At the HSE level, Hf2Pt3(001) surface (I4/mmm, #139) (film 14.6 angstroms in thickness) (remark: doubtful: it includes the strain energy of another functional's geometry) shows a surface energy σ of 2.32 J m-2.

At the DFT-LDA level, hexagonal zirconium monoxide(10-11) surface (film 5.2 angstroms in thickness) (remark: doubtful: it includes the strain energy of another functional's geometry) shows a surface energy σ of 1.94 J m-2.

At the N12 level, Pd4Ag(001) surface (Immm, #71) (film 13.8 angstroms in thickness) (remark: doubtful: it includes the strain energy of another functional's geometry) shows a surface energy σ of 1.77 J m-2.

According to DFT-LDA, Mg4Co(001) surface (C2/c, #15) (film 15.6 angstroms in thickness) (remark: doubtful: it includes the strain energy of another functional's geometry) has a surface energy σ of 0.87 J m-2.

According to HSE, TiAuAl(11-20) surface (P6_3/mmc, #194) (film 8.8 angstroms in thickness) (remark: doubtful: it includes the strain energy of another functional's geometry) has a surface energy σ of 1.78 J m-2.

At the HSE level, MgAgSn(110) surface (I4/mmm, #139) (film 9.0 angstroms in thickness) (remark: doubtful: it includes the strain energy of another functional's geometry) shows a surface energy σ of 0.57 J m-2.

According to GGA-PBEsol, TiNiAl6(010) surface (C2/m, #12) (film 7.8 angstroms in thickness) has a surface energy σ of 1.47 J m-2.

At the PBEsol+D3 level, Ag2TeS3(010) surface (Cc, #9) (film 5.7 angstroms in thickness) (remark: doubtful: it includes the strain energy of another functional's geometry) shows a surface energy σ of 0.47 J m-2.

At the HISS level, Sr2TiPtO6(100) surface (I4/m, #87) (film 5.5 angstroms in thickness) (remark: doubtful: it includes the strain energy of another functional's geometry) shows a surface energy σ of 1.35 J m-2.

According to PBEsol+U, Sc2CrF8(110) surface (C2/m, #12) (film 15.3 angstroms in thickness) (remark: doubtful: it includes the strain energy of another functional's geometry) has a surface energy σ of 0.65 J m-2.

At the SevenNet-l3i5 (machine-learned potential) level, Ag2Ga2SSe3(100) surface (C2, #5) (film 16.3 angstroms in thickness) shows a surface energy σ of 0.48 J m-2.

According to DFT-LDA, Zn6S5Se(10-10) surface (P31m, #157) (film 17.2 angstroms in thickness) (remark: doubtful: it includes the strain energy of another functional's geometry) has a surface energy σ of 0.57 J m-2.

At the HSE level, the (110) surface of MgPdAuZn (F-43m) (11.1 Å film) (remark: doubtful: it includes the strain energy of another functional's geometry) shows a surface energy σ of 1.00 J m-2.

At the r²SCAN level, ZrRh2(100) surface (Pnma, #62) (film 8.3 angstroms in thickness) (remark: doubtful: it includes the strain energy of another functional's geometry) shows a surface energy σ of 2.15 J m-2.

At the vdW-DF2 level, LaBrI2(010) surface (P2_1/m, #11) (film 11.4 angstroms in thickness) (remark: doubtful: it includes the strain energy of another functional's geometry) shows a surface energy σ of 0.28 J m-2.

According to MACE-MPA-0 (machine-learned potential), the (100) surface of Sc2Pt5Zn (Pbam) (5.6 Å film) has a surface energy σ of 1.76 J m-2.

At the WC level, MgPdGa(100) surface (I4mm, #107) (film 4.9 angstroms in thickness) (remark: doubtful: it includes the strain energy of another functional's geometry) shows a surface energy σ of 1.52 J m-2.

At the r²SCAN+SOC level, CaMgIn(001) surface (Pnma, #62) (film 8.7 angstroms in thickness) (remark: doubtful: it includes the strain energy of another functional's geometry) shows a surface energy σ of 0.83 J m-2.

According to BEEF-vdW, the (11-20) surface of Al4NP3 (R3m) (9.2 Å film) (remark: doubtful: it includes the strain energy of another functional's geometry) has a surface energy σ of 0.58 J m-2.

According to PET-OMat-S (machine-learned potential), Ti4In3(0001) surface (P6_3/m, #176) (film 11.8 angstroms in thickness) has a surface energy σ of 1.06 J m-2.

According to HSE, CdZn2S3(100) surface (Imm2, #44) (film 3.9 angstroms in thickness) has a surface energy σ of 0.34 J m-2.

At the PET-OMat-S (machine-learned potential) level, the (10-10) surface of TiNi2Si6 (P-3m1) (9.6 Å film) shows a surface energy σ of 1.39 J m-2.

According to HSE, molybdenum disilicide(001) surface (Pnma, #62) (film 4.2 angstroms in thickness) (remark: doubtful: it includes the strain energy of another functional's geometry) has a surface energy σ of 2.83 J m-2.

According to WC, BaAuSn(11-20) surface (P-6m2, #187) (film 7.3 angstroms in thickness) (remark: doubtful: it includes the strain energy of another functional's geometry) has a surface energy σ of 0.88 J m-2.